r²SCAN gives an O atom (bonded to 4 In; 3.28 Å from the defect) at interstitial H (charge +1; as a hydroxyl; nearest metals Zn at 2.5 Å, Ga at 2.5 Å, In at 2.6 Å, Ga at 2.7 Å and In at 2.8 Å) in amorphous indium gallium zinc oxide with an atomic ratio of In:Ga:Zn = 2:1:1 (remark: not checked against measurements; a learned potential made the glass; without the cell's charged background, about 0.2 eV higher per unit of positive charge; with the core hole its sign may differ) an initial-state O 1s binding-energy shift (relative to its element's mean in the defect-free film) of -0.08 eV and an initial-state O 1s binding-energy shift (relative to the same atom without the defect) of 0.04 eV. r²SCAN predicts that an O atom (bonded to 3 In and 1 Ga; 3.90 Å from the defect) at an O vacancy (charge +2; the missing O was bonded to 3 In and 1 Ga; nearest metals Ga at 2.1 Å, In at 2.3 Å, In at 2.6 Å, In at 2.6 Å and Ga at 3.3 Å) in low-density non-crystalline InGaZnO$_4$ (mass density 5.53 g/cm³) (remark: not checked against measurements; a learned potential made the glass; includes a lasting rearrangement of the glass; without the cell's charged background, about 0.2 eV higher per unit of positive charge; with the core hole its sign may differ) has an initial-state O 1s binding-energy shift (relative to its element's mean in the defect-free film) of 0.17 eV and an initial-state O 1s binding-energy shift (relative to the same atom without the defect) of 0.17 eV. r²SCAN gives an O atom (bonded to 3 Ga; 4.00 Å from the defect) at interstitial H (charge +1; as a hydroxyl; nearest metals Ga at 2.4 Å, Zn at 2.4 Å, Zn at 2.4 Å, Zn at 2.7 Å and Zn at 2.9 Å) in amorphous GaZnO_x (Ga/Zn = 1/2) (remark: not checked against measurements; a learned potential made the glass; includes a lasting rearrangement of the glass; without the cell's charged background, about 0.2 eV higher per unit of positive charge; with the core hole its sign may differ) an initial-state O 1s binding-energy shift (relative to its element's mean in the defect-free film) of -0.03 eV and an initial-state O 1s binding-energy shift (relative to the same atom without the defect) of -0.01 eV. r²SCAN gives an O atom (neighbours Zn at 2.00 Å (which has 4 O), Zn at 2.00 Å (4 O), Ga at 2.09 Å (5 O), In at 2.16 Å (6 O)) in amorphous indium gallium zinc oxide with an atomic ratio of In:Ga:Zn = 3:1:2 (defect-free, quenched sample 1) (remark: not checked against measurements; a learned potential made the glass) an initial-state O 1s binding-energy shift (relative to its element's mean in the defect-free film) of -0.14 eV. r²SCAN predicts that an O atom (bonded to 2 Ga and 1 Zn; 3.47 Å from the defect) at an O vacancy (charge 0; the missing O was bonded to 2 Ga and 2 Zn; nearest metals Zn at 1.7 Å, Ga at 1.8 Å, Ga at 1.8 Å, Zn at 2.6 Å and Zn at 3.1 Å) in amorphous GaZnO_x (Ga/Zn = 1/1) (remark: not checked against measurements; a learned potential made the glass; with the core hole its sign may differ) has an initial-state O 1s binding-energy shift (relative to its element's mean in the defect-free film) of 0.28 eV and an initial-state O 1s binding-energy shift (relative to the same atom without the defect) of -0.11 eV. r²SCAN predicts that an O atom (neighbours Zn at 1.92 Å (which has 4 O), Zn at 1.96 Å (3 O), In at 2.17 Å (5 O), In at 2.29 Å (6 O); 3.41 Å from the defect) at an O vacancy holding one H (charge -1; as H on metal; the missing O was bonded to 1 In, 1 Ga and 2 Zn; nearest metals Zn at 1.9 Å, Zn at 1.9 Å, In at 2.5 Å, Ga at 2.9 Å and In at 3.4 Å) in amorphous In-Ga-Zn oxide (In:Ga:Zn = 1:1:2) (remark: not checked against measurements; a learned potential made the glass; it may ionize in a larger cell; metals trap two of the electrons, and in HSE06 such forms are almost never as stable as charge +1; includes a lasting rearrangement of the glass; without the cell's charged background, about 0.2 eV higher per unit of positive charge; with the core hole its sign may differ) has an initial-state O 1s binding-energy shift (relative to its element's mean in the defect-free film) of -0.04 eV and an initial-state O 1s binding-energy shift (relative to the same atom without the defect) of -0.42 eV. r²SCAN predicts that an O atom (bonded to 4 In; 3.00 Å from the defect) at interstitial H (charge -1; as H on metal; nearest metals Zn at 1.7 Å, In at 1.8 Å, Zn at 3.0 Å, In at 3.2 Å and In at 3.3 Å) in amorphous InZnO_x (In/Zn = 2/1) (remark: not checked against measurements; a learned potential made the glass; usually not the lowest form at this charge; without the cell's charged background, about 0.2 eV higher per unit of positive charge; with the core hole its sign may differ) has an initial-state O 1s binding-energy shift (relative to its element's mean in the defect-free film) of 0.23 eV and an initial-state O 1s binding-energy shift (relative to the same atom without the defect) of 0.08 eV. r²SCAN gives an O atom (bonded to 4 Zn; 2.56 Å from the defect) at an O vacancy holding one H (charge -1; as H on metal; the missing O was bonded to 4 Zn; nearest metals Zn at 1.8 Å, Zn at 1.9 Å, Zn at 2.1 Å, Zn at 2.7 Å and Zn at 3.1 Å) in amorphous InZnO_x (In/Zn = 1/5) (remark: not checked against measurements; a learned potential made the glass; it may ionize in a larger cell; metals trap two of the electrons, and in HSE06 such forms are almost never as stable as charge +1; without the cell's charged background, about 0.2 eV higher per unit of positive charge; with the core hole its sign may differ) an initial-state O 1s binding-energy shift (relative to its element's mean in the defect-free film) of -0.01 eV and an initial-state O 1s binding-energy shift (relative to the same atom without the defect) of 0.09 eV. r²SCAN gives an O atom (bonded to 1 In and 2 Ga; 3.54 Å from the defect) at interstitial H (charge +1; as a hydroxyl; nearest metals In at 2.4 Å, Ga at 2.7 Å, In at 2.7 Å, In at 2.8 Å and In at 2.9 Å) in amorphous InGaO_x (In/Ga = 3/1) (remark: not checked against measurements; a learned potential made the glass; without the cell's charged background, about 0.2 eV higher per unit of positive charge; with the core hole its sign may differ) an initial-state O 1s binding-energy shift (relative to its element's mean in the defect-free film) of 0.15 eV and an initial-state O 1s binding-energy shift (relative to the same atom without the defect) of 0.44 eV. r²SCAN gives an O atom (bonded to 3 Zn; 3.30 Å from the defect) at an O vacancy holding one H (charge -1; as H on metal; the missing O was bonded to 2 In and 2 Zn; nearest metals In at 2.2 Å, In at 2.2 Å, Zn at 2.5 Å, Zn at 2.9 Å and Zn at 3.0 Å) in amorphous indium gallium zinc oxide with an atomic ratio of In:Ga:Zn = 2:1:2 (remark: not checked against measurements; a learned potential made the glass; it may ionize in a larger cell; metals trap two of the electrons, and in HSE06 such forms are almost never as stable as charge +1; includes a lasting rearrangement of the glass; without the cell's charged background, about 0.2 eV higher per unit of positive charge; with the core hole its sign may differ) an initial-state O 1s binding-energy shift (relative to its element's mean in the defect-free film) of -0.18 eV and an initial-state O 1s binding-energy shift (relative to the same atom without the defect) of -0.28 eV. r²SCAN gives an O atom (bonded to 2 In and 1 Ga; to 3 In and 1 Ga without the defect; 2.18 Å from the defect) at an O vacancy holding one H (charge +1; as H on metal; the missing O was bonded to 2 In, 1 Ga and 1 Zn; nearest metals In at 2.1 Å, Ga at 2.1 Å, In at 2.2 Å, Zn at 2.4 Å and Zn at 3.4 Å) in amorphous indium gallium zinc oxide with an atomic ratio of In:Ga:Zn = 4:1:1 (remark: not checked against measurements; a learned potential made the glass; without the cell's charged background, about 0.2 eV higher per unit of positive charge; with the core hole its sign may differ) an initial-state O 1s binding-energy shift (relative to its element's mean in the defect-free film) of 0.22 eV and an initial-state O 1s binding-energy shift (relative to the same atom without the defect) of 0.69 eV. r²SCAN gives an O atom (bonded to 3 In and 1 Zn; 3.70 Å from the defect) at interstitial H (charge +1; as a hydroxyl; nearest metals In at 2.5 Å, In at 2.7 Å, Zn at 2.7 Å, In at 2.9 Å and In at 3.1 Å) in amorphous indium gallium zinc oxide with an atomic ratio of In:Ga:Zn = 10:1:1 (remark: not checked against measurements; a learned potential made the glass; without the cell's charged background, about 0.2 eV higher per unit of positive charge; with the core hole its sign may differ) an initial-state O 1s binding-energy shift (relative to its element's mean in the defect-free film) of 0.11 eV and an initial-state O 1s binding-energy shift (relative to the same atom without the defect) of 0.06 eV. r²SCAN gives an O atom (neighbours Ga at 1.86 Å (which has 4 O), Ga at 1.92 Å (4 O), Ga at 1.95 Å (5 O)) in amorphous InGaO_x (In/Ga = 2/1) (defect-free, quenched sample 1) (remark: not checked against measurements; a learned potential made the glass) an initial-state O 1s binding-energy shift (relative to its element's mean in the defect-free film) of 0.66 eV. r²SCAN gives an O atom (bonded to 3 Ga; 2.50 Å from the defect) at an O vacancy holding one H (charge +1; as H on metal; the missing O was bonded to 1 In and 2 Ga; nearest metals Ga at 1.8 Å, In at 2.0 Å, Ga at 2.7 Å, Ga at 3.0 Å and In at 3.2 Å) in amorphous In-Ga oxide (In:Ga = 1:1) (remark: not checked against measurements; a learned potential made the glass; without the cell's charged background, about 0.2 eV higher per unit of positive charge; with the core hole its sign may differ) an initial-state O 1s binding-energy shift (relative to its element's mean in the defect-free film) of -0.09 eV and an initial-state O 1s binding-energy shift (relative to the same atom without the defect) of 0.15 eV. r²SCAN predicts that an O atom (bonded to 1 In, 1 Ga and 1 Zn; 3.23 Å from the defect) at interstitial H (charge -1; as a hydroxyl; nearest metals Zn at 2.4 Å, In at 2.7 Å, Ga at 2.7 Å, Zn at 2.7 Å and In at 2.8 Å) in amorphous indium gallium zinc oxide with an atomic ratio of In:Ga:Zn = 1:3:2 (remark: not checked against measurements; a learned potential made the glass; metals trap two of the electrons, and in HSE06 such forms are almost never as stable as charge +1; includes a lasting rearrangement of the glass; without the cell's charged background, about 0.2 eV higher per unit of positive charge; with the core hole its sign may differ) has an initial-state O 1s binding-energy shift (relative to its element's mean in the defect-free film) of -0.25 eV and an initial-state O 1s binding-energy shift (relative to the same atom without the defect) of -0.19 eV. r²SCAN gives an O atom (bonded to 4 In; 3.70 Å from the defect) at an O vacancy (charge 0; the missing O was bonded to 3 In and 1 Zn; nearest metals Zn at 1.9 Å, In at 2.1 Å, In at 2.2 Å, In at 2.7 Å and Zn at 3.3 Å) in amorphous InZnO_x (In/Zn = 1/1) (remark: not checked against measurements; a learned potential made the glass; the structure isn't a minimum in HSE06; it may ionize in a larger cell; with the core hole its sign may differ) an initial-state O 1s binding-energy shift (relative to its element's mean in the defect-free film) of -0.06 eV and an initial-state O 1s binding-energy shift (relative to the same atom without the defect) of 0.03 eV.